DFT results

formula & space group & system & theory & remark & result \\
\hline
gas-phase abstraction Ir(acac)3 + OH → Ir(CH3C(O)CHC(CH2)O)(acac)2 + H2O & - & acac: acetylacetonate & transition-state theory with Eckart tunneling on PBE0-D3(BJ)//ωB97X-D3(BJ) & not checked against measurements & log10(k∞/cm³ molecule⁻¹ s⁻¹) at 100 °C -10.4; log10(k∞/cm³ molecule⁻¹ s⁻¹) at 200 °C -10.9; log10(k∞/cm³ molecule⁻¹ s⁻¹) at 300 °C -11.2; log10(k∞/cm³ molecule⁻¹ s⁻¹) at 400 °C -11.4 \\
solid Li2(hmds)2(C4H10O)2 (C4H10O has SMILES CCOCC) & - & molecular crystal, space group P-4n2, Z = 2 in the primitive cell & r²SCAN+rVV10//rev-vdW-DF2 & the same calculation in rev-vdW-DF2 missed its lab check on differences between like compounds; melting and decomposition are ignored; a very soft mode may overstate the entropy and pressure & log10 of the 25 °C saturation vapor pressure in Pa -7.5; log10 of the 125 °C saturation vapor pressure in Pa -0.8; log10 of the 175 °C saturation vapor pressure in Pa 1.4; log10 of the 225 °C saturation vapor pressure in Pa 3.2; solid–vapour equilibrium temperature at 1 Torr 467 K \\
hydrogen-terminated silicon (100)-(2×1) with one hydrogen atom at each end of every dimer & - & gain peak (mostly the Si-H stretch of SiH bonded to three Si; the higher in wavenumber of 2 such) in the infrared difference spectrum (after less before, reacting groups only, field normal to the surface, 20 cm-1 line width) of the step Si-H* + Hf(MeCp)2Me(OMe) → Si-Hf(MeCp)2(OMe)* + CH4, lateral cell size 1.2 nm² & r²SCAN+rVV10 & not checked against measurements; the product may have lower forms & IR intensity increase ΔI per cell, as one line of the same peak height 9.2 km/mol \\
NbB2 & #191 & Ge-for-B substitution & RPBE on r²SCAN geometries & not checked against measurements & defect formation energy of dissolved Ge, chemical potentials fixed by bulk Ge and bulk B 4.63 eV \\
amorphous In-Ga-Zn-O (In:Ga:Zn = 2:1:3) & - & O atom (bonded to 4 Zn; 3.55 Å from the defect) at an O vacancy (charge 0; the missing O was bonded to 3 In and 1 Zn; nearest metals In at 2.2 Å, In at 2.3 Å, Zn at 2.4 Å, Zn at 3.2 Å and Zn at 3.2 Å) & DFT (r2SCAN) & such values missed their lab check; a learned potential made the glass; it may ionize in a larger cell; includes a lasting rearrangement of the glass & ¹⁷O quadrupole coupling C_Q (eQV_zz/h) 1.80 MHz; electric field gradient asymmetry parameter 0.51 \\
the first transition state in the aqueous cleavage of the In-P bond of In(OH)2(H2O)-PH2 (a cluster model of InP) by HF & - & 4 further explicit waters, etchant at 1 mol/L, a path on which the metal first binds the new group; at this point: H transfer & B3LYP-D4/C-PCM & - & r(In–P_leaving) 2.538 Å; unsigned wavenumber of the imaginary mode 827 cm⁻¹ \\
the aqueous oxidation of the Ge-Si bond of GeH2(OH)-SiH3 (a cluster model of SiGe) by H2O2 with HCl & - & 3 further explicit waters, etchant at 1 mol/L, its parts already together, multistep oxidation & ωB97M-V/C-PCM//B3LYP-D4 & this method missed its lab check; the change with temperature is unreliable; ωB97M-V's barriers for Ge and SiGe are far above those from measured etch rates & log10 k (Eyring, per bond, k in s⁻¹, 80 °C, 1 M preassociated etchant) -0.5 \\
amorphous La2Si2O7 network & - & one Kr atom & r²SCAN+rVV10 & not checked against measurements; a learned potential made the glass; in some cells a lower path may be missing, or the top is approximate, as no saddle converged, or what the saddle joins is unconfirmed, or one of the path's saddles is unconfirmed, so the barrier may be too low, or the energy may include a settling of the glass, or the gas only turns or shifts at the saddle & energy barrier for permeation from the gas phase to the highest saddle point on the most favourable path through the glass, median across 5 simulation cells 3.37 eV; ZPE-corrected permeation barrier (highest point on the lowest-barrier path through the glass, relative to the free gas, median of 5 cells) 3.38 eV \\
monoclinic ZrO2, space group P21/c, with Mg on 3.12% and Nb on 6.25% of cation sites & - & fully relaxed, single Zr29Nb2MgO64 SQS & DFT (LDA) & not checked against measurements & total energy relative to the ferroelectric orthorhombic phase (Pca21) -37.9 meV per formula unit \\
a single Zr adatom on Ag(111) & - & - & transition-state theory on PBEsol with r²SCAN+rVV10's prefactor & the same calculation in r2SCAN+rVV10 missed its lab check on barriers; only a scale, as the barrier is under 3 kT & hopping rate per path in the easiest direction at 25 °C 7.6e+11 s⁻¹; hopping rate per path in the easiest direction at 100 °C 8.5e+11 s⁻¹; hopping rate per path in the easiest direction at 250 °C 9.6e+11 s⁻¹; hopping rate per path in the easiest direction at 400 °C 1e+12 s⁻¹ \\
zinc-blende InP & #216 & P-Be pair (P_In–Be_In), most favourable atomic arrangement for each defect charge & hybrid DFT (HSE06) & - & algebraically smallest eigenvalue of Pij, the elastic dipole tensor, in the -1 charge state with EF at the valence-band edge (positive if the crystal expands) -20.8 eV; intermediate principal double-force moment of the defect (elastic dipole, positive = expansive), charge -1, Fermi level at the top of the valence band -19.8 eV; largest elastic dipole eigenvalue at charge -1, Fermi energy at the valence-band maximum (positive if the lattice expands) -2.9 eV \\
V2AlC & #194 & Na-for-Al substitution & optB86b-vdW on r²SCAN geometries & not checked against measurements & defect formation energy of dissolved Na, chemical potentials fixed by bulk Na and bulk Al 3.00 eV \\
short-circuited SrNbO3(001)/wurtzite GaN(0001)/SrNbO3(001) capacitor with NbO2-terminated electrodes & - & 8 cation planes, cubic perovskite SrNbO3 electrodes strained to the film, single domain & r²SCAN+rVV10 & the same calculation in HSE06 missed its lab check; an interface reacted; sensitive to the k-mesh; in GaN, electron barriers came out too high and hole barriers too low & n-type SBH (polarization away from the interface) 0.69 eV; electron injection barrier at the electrode to which the polarization points 0.89 eV; φBp at the interface where P points from the electrode into the film 1.63 eV; hole injection barrier at the electrode to which the polarization points 1.44 eV \\
Se substituted for the threefold-coordinated N of a dangling bond backed by three Ga, near the interface of Si3N4 with the polar faces of Al0.25Ga0.75N & - & in the Al0.25Ga0.75N, 1.0 Å away from interface 2 with Si3N4, nitrogen face (000-1) & DFT (r2SCAN) & one site in one model; not checked against measurements & passivation reaction energy (negative if exothermic) exchanging atoms with trigonal Se and N2 molecules (Fermi level at mid-gap of Al0.25Ga0.75N) -0.15 eV \\
hexagonal GaN & - & Be-B pair (Be_i–B_Ga), charge +2, Cs symmetry, atom: the defect's B, with 3 N and 1 Be as neighbours & DFT (r2SCAN) & - & highest single-atom vibrational wavenumber with all other atoms frozen 963 cm⁻¹; middle principal Einstein frequency of the atom with the rest of the lattice held fixed 676 cm⁻¹; ν̃_E (softest axis, all other atoms fixed) 611 cm⁻¹ \\
wurtzite AlN & P63mc & Mg on Al's site next to Zr on Al's site, charge +1, spin 1/2, about Cs symmetry, nucleus: N with 4 Al at 1.89 Å, 2.89 Å from the atom with the most spin, mean of 2 alike & hybrid DFT (HSE06) & - & p-orbital spin population in the atom's PAW sphere 0.045 electrons \\